{"formula": "Mg5Bi", "sg": "Cmmm, No. 65", "xc": "r2SCAN", "calculated band gap with spin-orbit coupling [eV]": 0.00}
{"formula": "Y7PtS5", "sg": "Cmcm", "xc": "HSE06", "calculated band gap with spin-orbit coupling [eV]": 0.00}
{"formula": "TaPd5Pt6", "sg": "Immm, No. 71", "xc": "r2SCAN", "calculated band gap with spin-orbit coupling [eV]": 0.00}
{"formula": "Sr3Pt7Ga2", "sg": "R-3m, No. 166", "xc": "r2SCAN", "calculated band gap with spin-orbit coupling [eV]": 0.00}
{"formula": "ScNi5Sb", "sg": "P4/mmm, No. 123", "xc": "HSE06", "calculated band gap with spin-orbit coupling [eV]": 0.00}
{"formula": "Sr7YbIr2O12", "sg": "R32", "xc": "r2SCAN", "calculated band gap with spin-orbit coupling [eV]": 0.00}
{"formula": "HfRh8", "sg": "I4/mmm", "xc": "r2SCAN", "calculated band gap with spin-orbit coupling [eV]": 0.00}
{"formula": "Hf3Pt2CuZn3", "sg": "P-62m", "xc": "r2SCAN", "calculated band gap with spin-orbit coupling [eV]": 0.00}
{"formula": "Bi5Sb3", "sg": "Cm, No. 8", "xc": "HSE06", "calculated band gap with spin-orbit coupling [eV]": 0.00}
{"formula": "SrMo6Te6", "sg": "P-6, No. 174", "xc": "HSE06", "calculated band gap with spin-orbit coupling [eV]": 0.00}
{"formula": "ZnGa5Bi", "sg": "P4/mmm", "xc": "r2SCAN", "calculated band gap with spin-orbit coupling [eV]": 0.00}
{"formula": "MoNi2Ir", "sg": "Pnma", "xc": "r2SCAN", "calculated band gap with spin-orbit coupling [eV]": 0.00}